We ran EAM (force field) on intermetallic Fe₃Ni₂ (space group Fmmm, orthorhombic) (remark: without LO-TO splitting) and found that its highest Γ-point phonon frequency is 369 cm⁻¹.
When a (101̄0) slab of PtPdSi (platinum palladium silicide) (space group P6̄2m, hexagonal) (t_film = 22.4 Å) is calculated with PBE, the mean nearest-neighbour (NN) spacing is 2.442 Å, the vertical distance between the film's topmost and bottommost nuclei is 20.88 Å and the shortest nearest-neighbor distance is 2.352 Å.